Simulation summary

Mn4RhAu3Sb4 in P-43m by LDA (remark: doubtful: it includes the strain energy of another functional's geometry) -> alloy formation enthalpy from the F-43m parent compounds MnRhSb and MnAuSb -34.4 meV atom⁻¹